First-principles data

1. C2 Mo3 (No. 63): HISS average DOS within approximately ±0.2 eV of the Fermi level 0.272 states/eV per atom
2. Co4 Ni1 Rh3 (No. 99), -2.25% strain applied along the [110] axis: r²SCAN average DOS within approximately ±0.2 eV of the Fermi level 1.033 states/eV per atom, spin polarization near the Fermi level -32.08 %, maximum local spin moment 1.993 μ_B
3. PtCuGaCd (F-43m): mBEEF average DOS within approximately ±0.2 eV of the Fermi level 0.282 states/eV per atom, Fermi velocity averaged over the Fermi surface 11.49 10⁵ m/s
4. Ca2 Hg1 Pt2 (No. 71), same cell size and shape as Ca2Pt2Zn: r²SCAN average DOS within approximately ±0.2 eV of the Fermi level 0.402 states/eV per atom, Voigt–Reuss–Hill shear modulus 31.39 GPa, E_Hill 86.49 GPa, isotropic Poisson ratio (VRH) 0.378, polycrystalline longitudinal elastic wave velocity v_l 3.867 km s⁻¹, v_t (polycrystal) 1.714 km s⁻¹
5. ordered Ge2.5Si0.5C2 (No. 160): MS-PBEl average DOS within approximately ±0.2 eV of the Fermi level 0.276 states/eV per atom
6. Ce2Ir3PdSi4 (P-4m2), at 5 GPa: r²SCAN (remark: doubtful: the average over energy may be far from the value at the Fermi level itself, and can even change the other way) average DOS within approximately ±0.2 eV of the Fermi level 0.777 states/eV per atom
7. Cu1 Ga1 Mg4 (No. 97), at 6 GPa: SCAN average DOS within approximately ±0.2 eV of the Fermi level 0.335 states/eV per atom
8. Au5 Ta1 (No. 123), +1.5% strain applied along the [100] axis: LDA average DOS within approximately ±0.2 eV of the Fermi level 0.455 states/eV per atom, energy relative to the unstrained structure 1.392 meV/atom, uniaxial stress (tension positive) 1.821 GPa
9. rock-salt TaC (Fm-3m), +1.6% biaxial strain in the (001) plane: rVV10 average DOS within approximately ±0.2 eV of the Fermi level 0.329 states/eV per atom, Fermi velocity averaged over the Fermi surface 9.254 10⁵ m/s, average in-plane normal stress (+ tensile, − compressive) 11.67 GPa
10. Ba2 Cu3 (No. 166): OFR2 average DOS within approximately ±0.2 eV of the Fermi level 0.531 states/eV per atom
11. Hf1 La1 P2 (No. 166): r²SCAN average DOS within approximately ±0.2 eV of the Fermi level 0.353 states/eV per atom, Fermi velocity averaged over the Fermi surface 6.730 10⁵ m/s, Voigt–Reuss–Hill shear modulus 67.54 GPa, E_Hill 168.1 GPa, elastic tensor component C11 189.3 GPa, elastic tensor component C12 53.60 GPa
12. Hf1 S4 W1 (No. 35): vdW-DF3-opt1 average DOS within approximately ±0.2 eV of the Fermi level 0.572 states/eV per atom
13. C1 Cr2 Mo1 (No. 63), -0.75% strain applied along the [100] axis: TM average DOS within approximately ±0.2 eV of the Fermi level 0.733 states/eV per atom
14. Ge1 Ti1 Y1 (No. 139): BEEF-vdW average DOS within approximately ±0.2 eV of the Fermi level 0.708 states/eV per atom, spin polarization near the Fermi level 5.28 %, maximum local spin moment 0.803 μ_B
15. rock-salt HgO (No. 225), relaxed from I4/mmm: LDA average DOS within approximately ±0.2 eV of the Fermi level 0.377 states/eV per atom, Fermi velocity averaged over the Fermi surface 3.302 10⁵ m/s, relative energy (rocksalt phase = 0) 0.00 meV/atom
16. Ba3IrO5 (Immm): vdW-DF-C09 average DOS within approximately ±0.2 eV of the Fermi level 0.324 states/eV per atom
17. Ge1 Nb1 O4 (No. 65): HSE06 average DOS within approximately ±0.2 eV of the Fermi level 0.072 states/eV per atom
18. C2 Hf5 P2 Zr1 (No. 38), +3% equibiaxial strain in (100), other strain components zero: r2SCAN-L average DOS within approximately ±0.2 eV of the Fermi level 0.392 states/eV per atom
19. Ga1 Pd1 Zr1 (No. 194): PBEsol average DOS within approximately ±0.2 eV of the Fermi level 0.511 states/eV per atom, Voigt–Reuss–Hill shear modulus 55.46 GPa, E_Hill 147.6 GPa, elastic tensor component C11 271.9 GPa, elastic tensor component C12 111.5 GPa, elastic tensor component C13 101.9 GPa
20. Ag2 S3 (No. 166), at 5 GPa: SOGGA average DOS within approximately ±0.2 eV of the Fermi level 0.423 states/eV per atom
21. Au1 In2 Ir1 Mg4 (No. 187): HSE06 average DOS within approximately ±0.2 eV of the Fermi level 0.299 states/eV per atom
22. Ir4Rh5Ni (P4/mmm), -0.5% uniaxial strain along [001]: PBEsol average DOS within approximately ±0.2 eV of the Fermi level 1.218 states/eV per atom, energy relative to the unstrained structure 0.374 meV/atom, uniaxial stress (tension positive) -1.687 GPa
23. C3 Hf5 Ta1 V1 (No. 156): r2SCAN+rVV10 average DOS within approximately ±0.2 eV of the Fermi level 0.390 states/eV per atom, spin polarization near the Fermi level 16.57 %, maximum local spin moment 2.066 μ_B
24. Nb4 Ta3 W2 (No. 164): PBEsol (remark: doubtful) average DOS within approximately ±0.2 eV of the Fermi level 0.982 states/eV per atom
25. C2 Hf4 In1 Sb1 (No. 187): PBEsol (remark: doubtful: the average over energy may be far from the value at the Fermi level itself, and can even change the other way) average DOS within approximately ±0.2 eV of the Fermi level 0.325 states/eV per atom
26. Hf4AuC2As (P-6m2): optB86b-vdW average DOS within approximately ±0.2 eV of the Fermi level 0.449 states/eV per atom
27. Nb1 S1 Se5 Ti2 (No. 156), (0001) plane strained biaxially by +1%: HSE06 average DOS within approximately ±0.2 eV of the Fermi level 0.292 states/eV per atom
28. B1 Co6 Hf2 (No. 225), (001) plane strained biaxially by -1.5%: PBEsol average DOS within approximately ±0.2 eV of the Fermi level 0.824 states/eV per atom, spin polarization near the Fermi level 6.97 %, maximum local spin moment 0.315 μ_B, energy relative to the unstrained structure 6.062 meV/atom, average in-plane normal stress (+ tensile, − compressive) -5.771 GPa
29. AlGeSb (P-3m1): HSE06 average DOS within approximately ±0.2 eV of the Fermi level 0.049 states/eV per atom
30. Fe3 Mn3 Ni2 Pt2 (No. 99), at 1.5 GPa: r²SCAN average DOS within approximately ±0.2 eV of the Fermi level 0.607 states/eV per atom, spin polarization near the Fermi level -21.89 %, maximum local spin moment 3.813 μ_B
31. Al5 Sc3 (No. 65), same cell size and shape as Mg5Sc3: PBEsol average DOS within approximately ±0.2 eV of the Fermi level 0.673 states/eV per atom
32. Au1 Hg3 Sr4 (No. 25): HSE12 average DOS within approximately ±0.2 eV of the Fermi level 0.590 states/eV per atom